Computed values

Task: estimate the AM05 result for Sn$_2$Fe$_3$Mn$_3$ in P$\bar{6}$m2, no. 187 (+1.5% (0001) biaxial strain).
Answer: density of states within about 0.2 eV of the Fermi level 0.969 states/eV per atom, spin polarisation near the Fermi level -4.29 % and largest spin moment on one atom 2.096 μB

Q: What does r²SCAN give for GaIn$_3$P$_4$ in I$\bar{4}$3m, no. 217?
A: The density of states within about 0.2 eV of the Fermi level is 0.295 states/eV per atom.

Q: What does PBEsol give for Pd$_2$Si in P6$_3$/mmc, no. 194 (pressurized to 1.5 GPa)?
A: The density of states within about 0.2 eV of the Fermi level is 0.454 states/eV per atom.

Task: estimate the LDA result for I2MoP2W in P-6m2 (under 2 GPa pressure).
Answer: density of states within about 0.2 eV of the Fermi level 0.520 states/eV per atom